DFT results

* Bi2Sb2Te3 (space group R-3m): r2SCAN+rVV10 formation energy from the elements -0.10 eV atom⁻¹
* Sn3GeW4O16 (space group R3): HSE06 formation energy from the elements -1.82 eV atom⁻¹
* Li4CdZnIn4Se4S6 (space group P2_1/m): r2SCAN+rVV10 formation energy from the elements -1.00 eV atom⁻¹
* HgBeTe2 (space group Pna21): r2SCAN+rVV10 formation energy from the elements -0.30 eV atom⁻¹
* CsPd4As2 (space group Cmmm): r2SCAN formation energy from the elements -0.44 eV atom⁻¹
* Cs2PoTeO6 (space group Fm-3m): r2SCAN formation energy from the elements -1.24 eV atom⁻¹
* GeTe2 (space group P6_3mc): r2SCAN+rVV10 formation energy from the elements 0.07 eV atom⁻¹
* KBaPt4 (space group F-43m): r2SCAN formation energy from the elements -0.64 eV atom⁻¹
* SnTa2SeS4 (space group P-1): r2SCAN+rVV10 formation energy from the elements -1.02 eV atom⁻¹
* BaSr3(O2)4 (space group Cmmm): r2SCAN+rVV10 formation energy from the elements -2.15 eV atom⁻¹
* Ge2B2O5 (space group C2/c): HSE06 formation energy from the elements -1.85 eV atom⁻¹
* Ni3Ge2 (space group P-6m2): r2SCAN formation energy from the elements -0.22 eV atom⁻¹
* Ca2Hg5In (space group Pmmn): r2SCAN formation energy from the elements -0.42 eV atom⁻¹
* AsPSe3 (space group P2_1/c): r2SCAN+D4 formation energy from the elements -0.10 eV atom⁻¹
* CsTh5Rh16Ge10As4 (space group P4/mmm): r2SCAN formation energy from the elements -0.81 eV atom⁻¹
* Ba2(O2)(OH)2 (space group C2/m): r2SCAN formation energy from the elements -1.92 eV atom⁻¹
* Cs5BC5 (space group C222_1): r2SCAN+rVV10 formation energy from the elements -0.06 eV atom⁻¹
* LiTlCd2Te4 (space group I-42m): r2SCAN+rVV10 formation energy from the elements -0.52 eV atom⁻¹
* Ba11Sb4Te5 (space group Cc): r2SCAN+rVV10 formation energy from the elements -1.68 eV atom⁻¹
* CuMg2InSe4 (space group Cm): r2SCAN+rVV10 formation energy from the elements -0.96 eV atom⁻¹
* BaYHO2 (space group P4/mmm): r2SCAN formation energy from the elements -2.59 eV atom⁻¹
* Li3IrPd4Cd4In4 (space group P-43m): r2SCAN+rVV10 formation energy from the elements -0.44 eV atom⁻¹
* Li12Hg5CdSi6O24 (space group Pm): r2SCAN formation energy from the elements -2.18 eV atom⁻¹
* Sr16Ca7HfGeW7O48 (space group P1): r2SCANh formation energy from the elements -3.02 eV atom⁻¹